Computed values

Calculations on AlIn3Sb4 [Pm] (-2% strain applied along the [100] axis) with DFT (PBE) yield a computed band gap of 0.0 eV.

Calculations on Ta2O5 [Pmmn] (+0.75% uniaxial strain along [010]) with PET-OMAD-S (machine-learned potential) (remark: doubtful) yield a strain energy of 0.577 meV atom⁻¹ and a uniaxial normal stress (compression negative) of 1.825 GPa.